HSEsol gives a (010)-oriented surface of ordered In₀.₆Al₀.₄P in Cm, no. 8 (6.1-Å-thick slab) (remark: doubtful: it includes the strain energy of another functional's geometry) an E_surf of 0.92 J m⁻².
HSE predicts that a (110)-oriented surface of Mn₃Fe₄ in C2/m, no. 12 (7.6-Å-thick slab) (remark: doubtful: it includes the strain energy of another functional's geometry) has an E_surf of 2.16 J m⁻².
DFT-LDA predicts that a (010)-oriented surface of Ba₂IrPdIn₄ in Amm2, no. 38 (9.0-Å-thick slab) (remark: doubtful: it includes the strain energy of another functional's geometry) has an E_surf of 1.04 J m⁻².
PET-OMAD-S+D3(BJ) (machine-learned potential) gives a (110)-oriented surface of Al₂SSe₂ in Imm2, no. 44 (10.8-Å-thick slab) an E_surf of 0.74 J m⁻².
N12 predicts that a (112̄0)-oriented surface of YAlCO in R3̄m, no. 166 (5.2-Å-thick slab) (remark: doubtful: it includes the strain energy of another functional's geometry) has an E_surf of 1.90 J m⁻².
r²SCAN gives a (010)-oriented surface of InGa₂BAs₄ in Cm, no. 8 (5.9-Å-thick slab) an E_surf of 0.60 J m⁻².
HSE gives a (110)-oriented surface of FePtCu₂ in P4mm, no. 99 (3.8-Å-thick slab) (remark: doubtful: it includes the strain energy of another functional's geometry) an E_surf of 1.66 J m⁻².
OFR2 gives the (100) surface of ScGa in Cmcm (15.8 Å film) (remark: doubtful: it includes the strain energy of another functional's geometry) an E_surf of 1.63 J m⁻².
r²SCAN predicts that the (11-20) surface of In4GaTe3Se2 in R-3m (4.2 Å film) has an E_surf of 0.14 J m⁻².
PET-MAD-S 1.6 (machine-learned potential) gives the (100) surface of VHfTaC3 in I4mm (9.4 Å film) an E_surf of 3.43 J m⁻².
DFT-LDA gives a (112̄0)-oriented surface of MgTi₂C in R3m, no. 160 (4.6-Å-thick slab) (remark: doubtful: it includes the strain energy of another functional's geometry) an E_surf of 2.27 J m⁻².
DFT-LDA predicts that a (100)-oriented surface of SrRuAgP in P4/nmm, no. 129 (4.0-Å-thick slab) (remark: doubtful: it includes the strain energy of another functional's geometry) has an E_surf of 1.36 J m⁻².
GGA-PBEsol predicts that a (010)-oriented surface of Na₂AuCoO₄ in Amm2, no. 38 (7.2-Å-thick slab) (remark: not the ground state) has an E_surf of 0.24 J m⁻².
PET-MAD-S 1.6 (machine-learned potential) predicts that a (100)-oriented surface of SrRuRhSi₂ in I4̄m2, no. 119 (8.3-Å-thick slab) has an E_surf of 1.81 J m⁻².
HSE predicts that a (100)-oriented surface of MoCoP in Pnma, no. 62 (11.5-Å-thick slab) (remark: doubtful: it includes the strain energy of another functional's geometry) has an E_surf of 3.37 J m⁻².
BEEF-vdW gives the (100) surface of Ti2MoGa2 in P4/mbm (13.5 Å film) (remark: doubtful: it includes the strain energy of another functional's geometry) an E_surf of 2.12 J m⁻².
HSE predicts that a (100)-oriented surface of HfTi₂Si₂ in P4/mbm, no. 127 (3.4-Å-thick slab) (remark: doubtful: it includes the strain energy of another functional's geometry) has an E_surf of 2.64 J m⁻².
OFR2 gives a (110)-oriented surface of NbRhAl₂ in P4/mmm, no. 123 (10.4-Å-thick slab) (remark: doubtful: it includes the strain energy of another functional's geometry) an E_surf of 2.03 J m⁻².
GGA-PBEsol predicts that the (11-20) surface of InAlPSb in R3m (4.2 Å film) has an E_surf of 0.37 J m⁻².
r²SCAN predicts that a (100)-oriented surface of Zr₄TiIn₃ in I4/mmm, no. 139 (4.3-Å-thick slab) has an E_surf of 1.44 J m⁻².
HISS predicts that a (010)-oriented surface of CsZnInP₂ in C2/m, no. 12 (8.3-Å-thick slab) (remark: doubtful: it includes the strain energy of another functional's geometry) has an E_surf of 0.51 J m⁻².
HSE gives the (100) surface of TiMn2Ga5 in I4/mmm (7.6 Å film) (remark: doubtful: it includes the strain energy of another functional's geometry) an E_surf of 1.12 J m⁻².
r2SCAN+rVV10 gives a (100)-oriented surface of TaNiP in Pnma, no. 62 (6.0-Å-thick slab) an E_surf of 2.89 J m⁻².
r2SCAN+SOC gives a (110)-oriented surface of MgRhSb in F4̄3m, no. 216 (8.7-Å-thick slab) (remark: doubtful: it includes the strain energy of another functional's geometry) an E_surf of 1.01 J m⁻².